Calculated properties

Formula & Space group & Case & Functional & Mean outward relaxation of the nearest neighbours around the defect [Å] & Maximum atomic displacement in the host lattice [Å] \\
\hline
orthorhombic NiAu$_{5}$Cu$_{6}$ & Cmmm, no. 65 & neutral vacant Au site (site 3 of 3), 36 atoms per supercell & r²SCAN & -0.056 & 0.137 \\